Calculations on tetragonal AuIn3Sb2Te2 in P-4m2 with PBEsol yield a second-order elastic constant C44 of 22.99 GPa, a VRH Poisson's ratio of 0.334, a polycrystalline longitudinal sound velocity of 3.279 km/s, a speed of sound (shear waves, polycrystal) of 1.637 km/s and a Debye characteristic temperature from elastic data of 169.3 K.
Calculations on Mg3RuPd2Sn3 in P-62m with PET-OMAD-S (machine-learned potential) yield a second-order elastic constant C44 of 51.00 GPa, a VRH Poisson's ratio of 0.317, a polycrystalline longitudinal sound velocity of 4.546 km/s, a speed of sound (shear waves, polycrystal) of 2.356 km/s and a Debye characteristic temperature from elastic data of 299.0 K.